Calculated properties

formula; space group; functional; net magnetic moment μ [μB per atom]
Hg1 N4 Ti6; Cmcm; r2SCAN+rVV10; 0.00